{"compound": "Pt2Ga3Al", "space_group": "No. 224", "method": "r²SCAN", "ΔHf [eV/atom]": -0.7}
{"compound": "Mo3Co2Si3", "space_group": "Cmcm", "method": "r²SCAN", "atomic volume [Å3/atom]": 13}
{"compound": "Ag3Cr4S8", "space_group": "No. 160", "method": "r²SCAN", "mass density [g/cm3]": 4.61, "energy relative to competing phases [meV per atom]": 34, "E_coh [eV/atom]": 3.81, "density of states at the Fermi energy [per eV per atom]": 0.36}
{"compound": "Y3InAs3", "space_group": "No. 129", "system": "(001) slab, slab: large", "method": "the study of adsorption in BEEF-vdW (on RPBE's structures)", "BEEF-vdW error estimate for E_ads(H) [eV]": 0.08, "BEEF-vdW ensemble standard deviation of the CO adsorption energy [eV]": 0.13, "standard deviation of E_ads(H) − E_ads(CO) over the BEEF-vdW ensemble [eV]": 0.09}